monoclinic ZrO2 in P21/c, Al on Zr's site next to F on O's site, charge +1, spin 1/2, on the O site with 3 Zr at a mean 2.09 Å, about C1 symmetry, nucleus: O with 4 Zr at 2.15 to 2.32 Å, 2.55 Å from the atom with the most spin by PBEsol on HSE06 geometries (remark: a lower, rearranged state exists) => isotropic ¹⁷O hyperfine constant A_iso -4.74 MHz, anisotropic part b of the ¹⁷O hyperfine interaction (A∥ = a_iso + 2b) -4.86 MHz, nuclear quadrupole coupling constant of ¹⁷O -0.89 MHz, net spin within the atom's Voronoi cell 0.029 electrons
amorphous In-Ga oxide (In:Ga = 1:5), Ga atom (bonded to 5 O; 3.62 Å from the defect) at an O vacancy (charge +2; the missing O was bonded to 3 Ga; nearest metals Ga at 1.6 Å, Ga at 2.0 Å, Ga at 2.1 Å, In at 2.9 Å and Ga at 3.6 Å) by r2SCAN (remark: such values missed their lab check; a learned potential made the glass) => ⁷¹Ga quadrupole coupling constant (C_Q) -18.4 MHz, EFG asymmetry parameter η 0.70
Rh(100) slab with a HCOO adsorbate layer, slab area 1.16 × 10⁻¹⁴ cm² per cell by rev-vdW-DF2 => Ē_f per adsorbate (θ = 8.6 nm⁻², zero of energy: H2O(g), CH4(g), H2(g)) 1.55 eV, Ē_f per adsorbate (θ = 10.3 nm⁻², zero of energy: H2O(g), CH4(g), H2(g)) 1.98 eV
amorphous In-Zn oxide (In:Zn = 5:1), In atom (neighbours O at 2.14, 2.19, 2.23, 2.27 and 2.50 Å; H at 1.79 Å; nearest metal In at 3.30 Å; 1.79 Å from the defect) at interstitial H (charge -1; as H on metal; nearest metals In at 1.8 Å, In at 2.2 Å, In at 2.8 Å, In at 3.0 Å and In at 3.3 Å) by r2SCAN (remark: not checked against measurements; a learned potential made the glass; the structure isn't a minimum in HSE06; usually not the lowest form at this charge; without the cell's charged background, about 0.2 eV higher per unit of positive charge; with the core hole its sign may differ) => In 1s binding energy shift without final-state effects, relative to the In average in the defect-free film 0.14 eV, defect-induced initial-state shift in the In 1s binding energy of the same atom -0.25 eV
inward diffusion of N at the stepped Mo(321) surface, the most weakly bound atom of an adsorbed layer of 10.8 N atoms/nm² (6 per cell), with the others left on the surface, from its most stable site on the surface to that up to 2.15 Å deep by BEEF-vdW on rescaled rev-vdW-DF2 geometries (remark: not checked against measurements; a whole plane shifted sideways, so it may depend on the slab's size) => overall activation barrier Ea (not ZPE-corrected) 1.99 eV
solution-phase reaction [Ge(OH)5]⁻ + C7H6O3 ⇌ [Ge(C7H4O3)(OH)3]⁻ + 2 H2O in water, ligand, in any protonation state: salicylate by LC-ωPBE-D3(BJ)/SMD//B3LYP-D4 with no outer waters (remark: not checked against measurements, and ωB97M-V/SMD's mean absolute error on binding constants is 9.3 log units) => base-10 logarithm of the equilibrium constant at 25 °C 7.5
second TS in the Al-N bond-breaking reaction of the AlN model cluster Al(OH)2(H2O)-NHAl(OH)2(H2O) with HF2⁻(aq), 3 further explicit waters, etchant at 1 mol/L, a path on which the metal first binds the new group; at this point: Al-F forms by ωB97M-V/SMD//B3LYP-D4 => Wiberg bond index (WBI) for the incipient Al–F bond 0.12
Ga2O3 with an amorphous structure, O atom (bonded to 3 Ga; 2.70 Å from the defect) at interstitial H (charge +1; as a hydroxyl; nearest metals Ga at 2.4 Å, Ga at 2.5 Å, Ga at 2.5 Å, Ga at 2.6 Å and Ga at 3.0 Å) by LAK on r2SCAN geometries (remark: such values missed their lab check; a learned potential made the glass) => ¹⁷O NMR quadrupolar coupling parameter C_Q 6.22 MHz
gas-phase protolysis of the aluminum complex Al(CH3CH(CH3)O)(CH3)Cl by HCl to give Al(CH3CH(CH3)O)Cl2 + CH4 by ωB97X-D3(BJ) => S(products) − S(reactants) at 298 K and 1 bar -12.1 J/(mol K), zero-point energy correction to the reaction enthalpy 10.0 kJ mol⁻¹
ferroelectric LiTaO3, P_Ta by r2SCAN => Bader charge of the P atom in charge state +4 3.90 e, Bader charge of the P atom in charge state +2 3.88 e, Bader charge of the P atom in charge state 0 3.85 e, Bader charge of the P atom in charge state -2 2.38 e
cubic zirconium nitride (ZrN) in Fm-3m, Y_Zr by optB86b-vdW on r2SCAN geometries (remark: not checked against measurements) => solution energy of Y relative to bulk Y and bulk Zr 0.12 eV
OH-covered a-SiO2 with 4.1 OH sites per nm², reaction O-H* + O-PO(OMe)2* → (O)2PO(OMe)* + MeOH (later ligand exchange; following O-H* + PO(OMe)3 → O-PO(OMe)2* + MeOH; the grafted P is bonded to one O of the surface), simulation box cross-sectional area: 1.45 nm2 by r2SCAN+rVV10 (remark: one patch of a glass that a learned potential made) => pre-reaction HOMO level of the slab relative to E_vac -7.75 eV, slab LUMO energy relative to vacuum before the reaction step -1.61 eV, change in outward dipole moment per cell from the initial surface to the transition state 0.04 e Å
HfC in Fm-3m, interstitial Cl, another low site, Cl takes a site of C and pushes that atom out, Cl next to 6 Hf and 6 C, host C displaced off the lattice sites, 0.04 Å from the nearest ideal C site by PBEsol on rescaled r2SCAN geometries (remark: not checked against measurements) => energy above the r2SCAN ground-state configuration (Cl coordinated by 6 Hf and 2 C, host C displaced from its lattice position, ZPE not included) -0.15 eV
gaseous ZnMe(NEt2), name: (diethylamido)(methyl)zinc by binary-encounter-Bethe (BEB) theory on Hartree-Fock orbitals with an ωB97M-V threshold (remark: this method missed its lab check) => maximum total electron-impact ionization cross section 18.9 Å²
Ta(110) with a terrace F density of 0.8 per nm², etch step *TaF + *F → TaF2(g) (the Ta is an adatom, and takes F from the terrace), periodic surface cell, 1.23 nm² in area by r2SCAN+rVV10 (remark: not checked against measurements) => reaction energy with the products still adsorbed -0.34 eV
RuO4(ads) on RuAl(110) with Al/Ru termination by detailed balance with unit sticking on RPBE//rev-vdW-DF2 (remark: the same calculation in rev-vdW-DF2 missed its lab check on binding energies) => log10 k_des (s⁻¹) at 200 °C -25.9, log10 k_des (s⁻¹) at 300 °C -18.3, log10 k_des (s⁻¹) at 400 °C -13.1
W_Ti defect 5.1 Å beneath the Si/Ti-terminated (210) surface of TiSi, axes b < c < a by r2SCAN+rVV10 on rescaled rev-vdW-DF2 geometries (remark: the same calculation in rev-vdW-DF2 missed its lab check on pure metals) => energy to replace one titanium atom with tungsten using the elemental solids as reservoirs 1.45 eV
subsurface interstitial B under the Si-terminated NiSi2(111) surface, 2.0 B atoms/nm², most stable site 2.58 to 5.16 Å deep by rev-vdW-DF2 (remark: this method missed its lab check on pure metals) => energy of absorption per B atom from BH3 gas with release of 3/2 H2 gas (negative if exothermic) 1.99 eV, relative energy vs. surface B 1.16 eV
amorphous In-Zn oxide (In:Zn = 1:3), Zn atom (neighbours O at 1.92, 2.02 and 2.03 Å; H at 1.64 Å; nearest metal Zn at 2.74 Å; 1.64 Å from the defect) at interstitial H (charge -1; as H on metal; nearest metals Zn at 1.6 Å, Zn at 1.7 Å, Zn at 2.7 Å, In at 2.9 Å and Zn at 3.2 Å) by LAK ΔSCF on r2SCAN geometries (remark: not checked against measurements; a learned potential made the glass; usually not the lowest form at this charge; includes a lasting rearrangement of the glass; without the cell's charged background, about 0.2 eV higher per unit of positive charge) => ΔBE(Zn 2p) relative to the Zn mean in the defect-free film 0.13 eV
hexagonal La2O3, Hf_La–V_O complex, charge -3, spin 1, on the O site with 4 La at a mean 2.39 Å, about Cs symmetry, nucleus: La with 7 O at 2.36 to 2.79 Å, 3.69 Å from the atom with the most spin by PBEsol on HSE06 geometries (remark: the ground state is unsure) => net spin within the atom's Voronoi cell 0.140 electrons
bcc W Σ9 (114)[1-10] symmetrical tilt grain boundary containing Al, on W sites, solute coverage 2.35 atoms/nm² by PBEsol + Landauer transport (remark: the same calculation in r2SCAN missed its lab check on pure metals' clean boundaries; the functionals differ widely on the added resistance; may not be converged) => additional specific resistance due to the solute 0.080 fΩ m², area-normalized resistance 1.31 fΩ m², average electron reflection coefficient 55.4 %, Landauer conductance per unit area 0.4244 ×10¹⁵ S/m²
amorphous Si36O75H6 cell representing SiO2 with one OH per six silicon atoms, one CO2 molecule, at one cell's bottleneck, in a ring of 11 Si and 11 O atoms, centred 1.91 Å from the nearest atom of the undisturbed glass, closest contact O to H 2.18 Å by r2SCAN+rVV10 (remark: the glass is a bond-switching model) => hop length d over the migration barrier 1.4 angstrom, max net atomic shift over the hop (glass atoms only) 0.5 angstrom, Em of that single hop from its higher-energy site (coarser settings) 0.10 eV, energy barrier for that single jump from its lower-energy side at coarser settings 0.21 eV
gaseous Si(OtBu), name: (tert-butoxo)silicon by G0W0@ωB97X-D3(BJ)//ωB97X-D3(BJ) (remark: not checked against measurements) => electron binding energy of occupied level 1, numbered downward from the highest with degenerate levels taken together 6.5 eV, electron binding energy of occupied level 2, numbered downward from the highest with degenerate levels taken together 10.4 eV, electron binding energy of occupied level 3, numbered downward from the highest with degenerate levels taken together 11.0 eV, electron binding energy of occupied level 4, numbered downward from the highest with degenerate levels taken together 11.2 eV, electron binding energy of occupied level 5, numbered downward from the highest with degenerate levels taken together 11.9 eV, electron binding energy of occupied level 6, numbered downward from the highest with degenerate levels taken together 12.3 eV
entrance-channel complex of gas-phase protonolysis, SnCl2 + CH3CH(CH3)OH → Sn(CH3CH(CH3)O)Cl + HCl, spin-zero state by ωB97X-D3(BJ) => r_Sn–Cl (bond cleaved in the reaction) 2.41 angstrom, bond order (Mayer) of the Sn–Cl bond broken on going from reactants to products 0.85, r_H–O (bond cleaved in the reaction) 0.97 angstrom, bond order (Mayer) of the H–O bond broken on going from reactants to products 0.92, Sn–O distance (bond formed in the reaction) 2.33 angstrom, Sn–O Mayer BO (bond made in the reaction) 0.30
cubic zinc telluride (ZnTe) in F-43m, hydrogen interstitial at the Te-core 30-degree Shockley partial, Burgers vector 1/6⟨112⟩, line direction ⟨110⟩, glide plane (111), lowest-energy core found, one defect per 17.3 Å of line by HSE06 on r2SCAN geometries (remark: not checked against measurements; includes the potential of a charged line, which depends on the cell) => charge transition level ε(+1/-1) at the dislocation core, relative to the bulk VBM 1.83 eV
free-standing Hf0.5Zr0.5O2 slab (parent phase: polar orthorhombic Pca21, orientation: (101), cation layers: 8), Ps along c, interleaved Hf and Zr atomic layers, double-sided HCl adsorption, 3 per side per 37 Å² cell by r2SCAN+rVV10 (remark: not checked against measurements; it may have no barrier to the lower form; only metastable) => polar displacement at the film centre normalised to bulk, projected on the bulk polarisation direction 45 %, in-plane cation–anion polar displacement magnitude δ∥ at the film center 0.132 angstrom, u_cation − u_anion at the slab center, projected on the normal pointing to the positive face 0.049 angstrom
gaseous Ni(OH)(iPr-amd)⁻, doublet, anion of: (N,N'-diisopropylacetamidinato)(hydroxo)nickel by ωB97X-D3(BJ) => Hirshfeld charge of the nickel atom -0.03 e, Hirshfeld charge on the hydroxyl group -0.45 e, q_Hirshfeld(N,N'-diisopropylacetamidinato) -0.53 e, Hirshfeld spin on Ni 0.93, Hirshfeld spin density on the hydroxide ligand 0.04, Hirshfeld spin population on the N,N'-diisopropylacetamidinato ligand 0.03
gaseous Mo(NH2NH)I3 by PW6B95-D3(BJ)//ωB97X-D3(BJ) (remark: the singlet is spin-contaminated, so the true gap may be twice this) => singlet–triplet energy difference (singlet minus triplet) 29.5 kJ mol⁻¹
reaction Ir(MeCp)(cod)* → Ir(cod)* + (MeCp)* on Ir(111) precovered with 5.0 O per nm², 1.61 nm² cell, cod: 1,5-cyclooctadiene by rev-vdW-DF2 (remark: this method missed its lab check on clean surfaces' barriers; the barrier may be too high, as the path starts above the reactants' lowest state; any barrier to entering the layer is left out; the saddle is mainly another motion than the bond's breaking) => TS energy vs. gas-phase reactant -0.35 eV
additional S atom in a-Ru50Ta50, mean across supercells by r2SCAN (remark: not checked against measurements; the chain of hops may not join up in DFT; a learned potential made the glass) => zero-point correction to the activation energy of permeation (from triplet S2 gas) 0.03 eV, ZPE contribution to the diffusion activation energy -0.01 eV
unpassivated clean GaSb(110) surface, neutral Sn atom on Ga's site, slab model with a 1.58 nm² lateral cell by r2SCAN+rVV10 => q_Bader(Sn), first atomic layer 0.28 e, second-layer Sn Bader charge 0.34 e, net Bader charge on the Sn atom in the third atomic layer 0.35 e, tin Bader charge, fourth atomic layer 0.36 e, Bader partial charge on tin in the 6th atomic layer 0.36 e
single W atom adsorbed at an A-type, square-microfaceted step of Cu(111) by PBEsol (remark: the same calculation in r2SCAN+rVV10 missed its lab check on barriers; the adatom is metastable, as it's lower once it enters or rearranges the surface) => upper-terrace diffusion barrier (hopping) 0.084 eV, hopping activation energy along the base of the step 0.445 eV, step-down diffusion barrier via the hopping mechanism, relative to the upper-edge site 0.987 eV, ES barrier for descent by hopping, E_saddle(step) − E_saddle(terrace) 0.861 eV, activation energy for step descent via the exchange mechanism, starting at the upper edge 0.013 eV, additional step-edge barrier for exchange descent, taken as descent saddle energy minus terrace saddle energy -0.113 eV